PBE0-D3(BJ)/SMD//B3LYP-D4 with no outer waters run on formation of [Bi(C3H4N2)(H2O)7]³⁺ from [Bi(H2O)8]³⁺ and C3H4N2 in water with loss of H2O, ligand, in any protonation state: imidazole (remark: the same calculation in ωB97M-V/SMD missed its lab check; the method's mean absolute error on like measurements is 8.8 log units) finished: decadic logarithm of the complexation constant at 25 °C = 4.0
r²SCAN run on interstitial H near the interface of amorphous SiO2 on amorphous InGaZnO4, 4.1 Å into the amorphous SiO2 from interface 2, bonded to 1 O at charge +1, bonded to 1 Si at charge -1, Fermi level at the VBM of amorphous InGaZnO4, against H2 molecules (remark: one site in one model; not converged with the cell's size; not checked against measurements) finished: E^f (q = -1) = 3.76 eV
r2SCAN with a full core hole run on non-crystalline In–Ga–Zn oxide with [In]:[Ga]:[Zn] = 1:1:2, O atom (neighbours Zn at 1.98 Å (which has 3 O), In at 2.08 Å (6 O), In at 2.16 Å (6 O); 3.37 Å from the defect) at an O vacancy (charge 0; the missing O was bonded to 1 In and 2 Zn; nearest metals In at 1.8 Å, Zn at 1.8 Å, Zn at 2.2 Å, Zn at 2.8 Å and In at 3.4 Å), 1 eV line broadening, absolute energy scale set by the measured peak of ZnO (remark: not checked against measurements; a learned potential made the glass) finished: absolute height of the 1st of 3 peaks in the oxygen K-edge absorption spectrum = 0.84 Mb, cross section at the 2nd of 3 maxima in the O K-edge NEXAFS = 0.77 Mb, oxygen K-edge X-ray absorption cross section at peak 3 of 3 = 0.59 Mb
B2GP-PLYP-D3(BJ)//ωB97X-D3(BJ) run on gas-phase dissociation AlMe2(O2CH) → AlMe(O2CH) + CH3 (remark: not checked against measurements) finished: dissociation energy at 0 K = 3.63 eV
ωB97M-V/SMD//B3LYP-D4 run on aqueous reaction in which H2SO5 oxidizes the germanium cluster model GeH(GeH3)2-H at its Ge–H bond, 3 more explicit waters, c(etchant) = 1 mol/L, etchant preassembled, oxidation in one step (remark: this method missed its lab check; probably too high, as this functional overestimates saddles with a long O-O bond) finished: Gibbs free energy of the transition state (Ge–O and H–O formation, Ge–H and O–O cleavage) relative to the separated reactants at 25 °C = 123.0 kJ mol⁻¹
RPBE//rev-vdW-DF2 run on atomic O adsorbed on Al-terminated θ-CuAl2(001) precovered with 13.7 O per nm², in-plane cell area 1.46 nm² (remark: the same calculation in rev-vdW-DF2 missed its lab check on clean surfaces; the surface itself rearranges; the layer rearranges into a higher form than its reference, and a lower one may exist; the layer has a lower arrangement that the search missed; may include a further rebuilding of the surface) finished: energy of formation from H2O(g) and H2(g) = -0.97 eV, shift in adsorption energy vs. the clean surface (positive if weaker) = 0.78 eV
r2SCAN-D4//ωB97X-D3(BJ) run on gaseous MoF(NH2)⁻, quartet, anion of: amidofluoromolybdenum (remark: a ground state's spin is unsure) finished: electronic energy of the sextet state with respect to the quartet state = -0.07 eV
HSE run on oxygen vacancy near the a-Al2O3/a-InGaZn4O7 interface, 3.7 Å deep in the a-InGaZn4O7 layer measured from interface 1, bonded to 1 In and 3 Zn (remark: one site in one model; a metastable level; the glass itself may hold the carrier; this method missed its lab check; includes rebonding) finished: charge transition level above the a-InGaZn4O7 VBM for +1 → 0, at the fixed geometry of the initial charge state = 2.60 eV, energy gained by relaxing the defect in charge state 0 from the geometry of charge state +1 = 1.00 eV, charge transition level above the a-InGaZn4O7 VBM for 0 → +1, at the fixed geometry of the initial charge state = 0.46 eV, energy gained by relaxing the defect in charge state +1 from the geometry of charge state 0 = 1.15 eV, mass-weighted structural difference between the equilibrium geometries in charge states +1 and 0 = 8.4 amu^½ Å
scalar-relativistic r2SCAN run on neutral V atom interacting with a neutral Cd atom in vacuum, pair potential normalized to the Coulomb repulsion of the bare nuclei, lowest electronic state obtained (remark: not checked against measurements; r2SCAN's free V atom has a configuration that isn't the lowest in CCSD(T)) finished: screening function at r = 1.6 Å = 0.00127, screening function at r = 1.8 Å = 0.000647, screening function at r = 2 Å = 0.000307, screening function at r = 2.2 Å = 0.000105, screening function at r = 2.4 Å = -7.65e-06, screening function at r = 2.6 Å = -6.18e-05
r2SCAN on r2SCAN+rVV10 geometries run on 180° wall between polar domains on the (11-20) plane of wurtzite Al0.875Sc0.125N, armchair domain wall, single random-alloy snapshot (240 sites) (remark: not checked against measurements) finished: domain wall formation energy per unit area = 254 mJ/m², average domain wall migration barrier per unit area for a one-step advance of a flat wall = 270 mJ/m²
DD-PBE0 on HSE06 geometries run on 4H-SiC (P63mc), N on C's site next to interstitial F, 4H polytype, charge +1, spin 1/2, on the quasi-cubic site of C, about Cs symmetry (remark: this charge is never the stable one) finished: total spin-up minus spin-down population of the C atoms = 0.27 electrons, total spin-up minus spin-down population of the F atoms = 0.08 electrons, total spin-up minus spin-down population of the N atoms = 0.61 electrons, total spin-up minus spin-down population of the Si atoms = 0.04 electrons
ωB97M-V//r2SCAN+rVV10 run on HfCp2Cl2 adsorbed on Si(100)-(2×1), with one H on each dimer atom, molecular adsorbate, areal density 0.85 nm⁻² (remark: not checked against measurements) finished: E_slab+ads − E_slab − E_ads,free = -0.74 eV
B2GP-PLYP-D3(BJ)//ωB97X-D3(BJ) run on gas-phase dissociative ionization e⁻ + AsCl2(OEt) → AsCl2 + OEt⁺ (rearranged) + 2 e⁻ (remark: not checked against measurements) finished: thermochemical onset at 0 K = 9.52 eV
transition-state theory on HSE06-D3(BJ)//r2SCAN+rVV10 run on amorphous HfO2 with 6.7 OH per nm², reaction O-H* + Hf(MeCp)2Me(OMe) → O-Hf(MeCp)2(OMe)* + CH4 (Hf(MeCp)2Me(OMe) = methoxo(methyl)bis(methylcyclopentadienyl)hafnium) at a full inhibitor layer of butanethiol (bound by BuSH + OH* → C4H9S* + H2O; 3.3 per nm²), 1.19 nm² cell, gas at 10 Pa (remark: not checked against measurements; a surface atom is drawn up, over an unknown barrier; an unconfirmed saddle; one patch of a glass that a learned potential made; with estimated vibrations) finished: log10(k/s⁻¹) from the adsorbed state at 250 °C = -15.1
optB88-vdW//rev-vdW-DF2 run on I atom transfer from adsorbed TaI2 to the Al-terminated Al3Ta(110) surface, leaving TaI* (remark: the same calculation in rev-vdW-DF2 missed its lab check) finished: forward barrier E_a,fwd, referenced to the adsorbed reactant = 0.65 eV
B2GP-PLYP-D3(BJ)//ωB97X-D3(BJ) run on gas-phase dissociative electron attachment e⁻ + WCp(CO)2(NO) → WCp(CO)2⁻ + NO (remark: not checked against measurements; a ground state's spin is unsure) finished: thermochemical onset at 0 K = 2.91 eV
ωB97M-V//ωB97X-D3(BJ) run on gaseous Ni(CO)4, name: tetracarbonylnickel finished: Ni 3d AO contribution to the ionized MO (vertical ionization) = 71 %, C 2p AO contribution to the ionized MO (vertical ionization) = 12 %, O 2p AO contribution to the ionized MO (vertical ionization) = 8 %, C 2s AO contribution to the ionized MO (vertical ionization) = 6 %, r_rms of the orbital vacated on vertical ionisation = 1.3 Å
r2SCAN+rVV10 run on Al adatom on a free-standing 1H-WS2 monolayer with a V_S2 column vacancy (top and bottom S of the same column missing) (remark: not checked against measurements; assumes that the spin changes freely) finished: out-of-plane migration barrier through the layer from the landing site = 3.11 eV
r2SCAN+rVV10 run on EtNH2 adsorbed on bare Ru(0001), coverage 0.99 per nm², intact finished: surface distortion energy = 0.05 eV, deformation energy of the adsorbate = 0.02 eV, adsorbate-slab interaction energy, excluding deformation energies = -1.65 eV, nonlocal dispersion contribution to the adsorption energy = -0.34 eV
G₀W₀@r2SCAN + r2SCAN relaxation energies run on InAl7N8 (Cm, monoclinic), B_N, ordered compound, not a random alloy, Wyckoff site 2a, 4 × Al at d_avg = 1.94 Å (remark: the host's gap may be too narrow; not converged with the cell's size; not checked against measurements) finished: trap level E_t − E_v (-/2-) = 3.73 eV
ωB97M-V//ωB97X-D3(BJ) run on gaseous Bi(OMe), name: methoxobismuth finished: cation relaxation energy (E_relaxed − E_neutral geometry) = -0.19 eV, energy of the relaxed anion relative to the anion at the neutral geometry = -0.07 eV
LAK ΔSCF on r2SCAN geometries run on non-crystalline In–Ga–Zn oxide with [In]:[Ga]:[Zn] = 1:1:4, O atom (neighbours Ga at 1.90 Å (which has 4 O), Zn at 1.94 Å (4 O), Zn at 1.98 Å (3 O), Zn at 2.06 Å (4 O); 3.45 Å from the defect) at an O vacancy (charge 0; the missing O was bonded to 4 Zn; nearest metals Zn at 1.5 Å, Zn at 1.8 Å, Zn at 1.9 Å, Zn at 2.8 Å and Zn at 3.3 Å) (remark: not checked against measurements; a learned potential made the glass) finished: core-electron binding energy shift ΔCEBE of O 1s from the O mean in the defect-free film = 0.25 eV
HSE run on N_O in amorphous In-Ga-Zn-O (In:Ga:Zn = 4:2:3), host O site (original neighbors: Ga 1.83 Å, Zn 2.03 Å, In 2.18 Å), Fermi level: CBM, references: 1/2 N2, 1/2 O2 (remark: a learned potential made the glass; not checked against measurements, and a related check on crystals missed; one site in one model) finished: defect formation energy E^f[X^q] for q = +1 = 5.06 eV, defect formation energy E^f[X^q] for q = -1 = 4.04 eV
ωB97M-V/C-PCM//B3LYP-D4 run on aqueous cleavage of the Si-O bond of Si(OH)2(O⁻)-OSiH3 (a cluster model of SiO2 in an alkali) by H3PO4, explicit solvation by 3 further H2O, 1 mol dm⁻³ etchant, associative mechanism as an alternative to the lowest route found (remark: this method missed its lab check) finished: ΔG‡ at 25 °C (maximum rise in G from the reactants or any prior minimum) = 71.6 kJ mol⁻¹
optB88-vdW//r2SCAN+rVV10 run on Cu2O(100) with 5.6 bridging OH/nm² (model of native copper oxide), reaction O-[C3H9Si]* + Ru(EtCp)2 → O-Ru(EtCp)* + [C3H9Si]EtCp (Ru(EtCp)2 = bis(ethylcyclopentadienyl)ruthenium) at a full inhibitor layer of (dimethylamino)trimethylsilane (bound by SiMe3(NMe2) + H* → SiC3H9* + C2H7N; 2.8 per nm²), less one molecule per cell,, A = 1.43 nm² per cell (remark: not checked against measurements; from a constrained structure, not a true saddle) finished: ΔE‡ relative to the separated reactants = 4.15 eV, activation barrier relative to the adsorbed state = 5.22 eV
LAK on r2SCAN geometries run on In-Ga-O in the amorphous phase (In:Ga at. ratio 1:1), O atom (bonded to 4 In; 3.53 Å from the defect) at interstitial H (charge -1; as H on metal; nearest metals Ga at 1.5 Å, In at 1.9 Å, In at 3.1 Å, Ga at 3.2 Å and Ga at 3.2 Å) (remark: such values missed their lab check; a learned potential made the glass; usually not the lowest form at this charge; the sign means little, as η is near 1) finished: ¹⁷O C_Q = 2.41 MHz
LAK ΔSCF on r2SCAN geometries run on amorphous InGaZnO4, O atom (of a hydroxyl; neighbours Zn at 1.98 Å (which has 4 O), In at 2.20 Å (6 O), In at 2.46 Å (6 O); H at 0.980 Å; 0.98 Å from the defect) at interstitial H (charge +1; as a hydroxyl; nearest metals Zn at 2.4 Å, In at 2.7 Å, In at 2.9 Å, Zn at 2.9 Å and In at 2.9 Å) (remark: a learned potential made the glass; includes a lasting rearrangement of the glass; without the cell's charged background, about 0.2 eV higher per unit of positive charge) finished: core-electron binding energy shift ΔCEBE of O 1s from the O mean in the defect-free film = 1.59 eV
rev-vdW-DF2 run on CHCH2CH2C* → CCH2CH2C* + H* on Ir(111) (remark: not checked against measurements) finished: ΔE_r (each adsorbed species calculated separately) = -0.63 eV
r²SCAN run on theta-TaN (P-6m2), Cr on Ta's site (remark: not checked against measurements) finished: minimum principal component of the elastic dipole tensor (positive = expansive) = -14.1 eV, median of the three elastic dipole tensor eigenvalues (positive when the crystal tends to expand) = -9.0 eV, P_1 (elastic dipole principal values ordered P_1 ≥ P_2 ≥ P_3, positive for dilatation of the crystal) = -9.0 eV
HISS run on extra hydrogen atom in an interstitial position near the boundary between HfO2/SiO2 and the (001) face of Si0.75Ge0.25 strained to match silicon, defect 0.5 Å deep in Si0.75Ge0.25 from interface 4, bottom (001) face adjoining SiO2, attached to 1 Si when its charge is +1 and 1 Si when it is -1 (remark: one site in one model; the same calculation in HSE06 missed its lab check) finished: disproportionation energy U_eff for 2 D^q → D^(q+1) + D^(q−1), q = 0 = -0.33 eV
ωB97M-V//ωB97X-D3(BJ) run on gas-phase dissociation Rh(EtCp)(CO)2⁻ → Rh(CO)2⁻ + EtCp (remark: not checked against measurements) finished: ΔE_diss(0 K) = 2.34 eV
r2SCAN+rVV10 run on a free-standing (011) film of 8 cation layers cut from polar orthorhombic (Pca21) Hf0.5Zr0.5O2, polar axis c, Hf and Zr in alternate planes, 1×2 cell, with 3 × (F⁻ added on the positive face and O replaced by F on the negative face) per 75 Å² cell (remark: not checked against measurements) finished: average cation Bader charge in cation layer 1 (counted from the positive polar surface) = 2.63 e, average cation Bader charge in cation layer 2 (counted from the positive polar surface) = 2.67 e, average cation Bader charge in cation layer 3 (counted from the positive polar surface) = 2.66 e, average cation Bader charge in cation layer 4 (counted from the positive polar surface) = 2.67 e, average cation Bader charge in cation layer 5 (counted from the positive polar surface) = 2.67 e, average cation Bader charge in cation layer 6 (counted from the positive polar surface) = 2.66 e